Computed values

Formula; Symmetry; Functional; Formation energy [eV per atom]
Rb2CeTe3; C2/m; r²SCAN+rVV10; -1.4
orthorhombic Sc13Zr3; Amm2; r2SCAN; 0.0
monoclinic Ca3RhSn3; C2/m; r2SCAN; -0.7
tetragonal La2GaTe; P4/mmm; r²SCAN+rVV10; -1.2
orthorhombic CsMgZn3As2P; Pmm2; r2SCAN; -0.5
monoclinic Rb2CoCl5; P2/m; r²SCAN+U+rVV10; -1.5
monoclinic Ba2Ce3O8; C2/m; r2SCAN; -3.4
orthorhombic FrLiHgPo2; Cmme; r²SCAN+rVV10; -0.7
Rh2Cu3Zn3; Pmmm; r2SCAN; -0.3
monoclinic LaPd3As2; C2/m; r2SCAN; -0.9
triclinic C6H6O3; P-1; r²SCAN+rVV10; -0.4
triclinic LiMn(PO4)2; P-1; r²SCAN+U; -2.1
orthorhombic MoPd4Ag; Pmmm; r2SCAN; -0.1
orthorhombic Ti5Ag; Cmmm; r2SCAN; 0.0
orthorhombic CsHgScTe3; Cmcm; r²SCAN+rVV10; -1.1
CaAu2Si; Cmcm; r2SCAN; -0.6